## dissociation of adsorbed CH₃I to adsorbed CH₃ and I on Sc/Si-terminated ScSi(010) (unit cell with c < a < b)
rev-vdW-DF2 results
breaking C-I bond distance at the TS: 2.49 Å
ν‡ (magnitude of the imaginary frequency, fixed slab): 96 cm^-1
Bader charge on the adsorbate in the transition state (net): -0.54 e
ΔE_ZPE‡ for the forward reaction: -0.06 eV

## CH₃I* dissociation to CH₃* + I* on the CoSi₂(110) surface exposing both Co and Si
rev-vdW-DF2 results
breaking C-I bond distance at the TS: 2.67 Å
ν‡ (magnitude of the imaginary frequency, fixed slab): 386 cm^-1
Bader charge on the adsorbate in the transition state (net): -0.13 e
ΔE_ZPE‡ for the forward reaction: -0.05 eV